Computed values

Task: estimate the PET-OMAD-S (machine-learned potential) result for 4H hexagonal Ag (started as P63/mmc).
Answer: energy relative to the fcc structure 3.52 meV/atom